DFT results

Calculations on a surface O atom (bonded to 3 In, and to Hf of the adsorbate; 0.4 Å below the adsorbate-free surface's top heavy atom) beside intact adsorbed Hf(NMe2)4 on clean bixbyite In2O3(111) surface (at a coverage of 0.56/nm²) with r2SCAN+rVV10 yield a minimum bond distance r_min(O–In) of 2.17 Å, a longest O–In bond length of 2.24 Å and an O–Hf bond length to the adsorbate of 2.19 Å.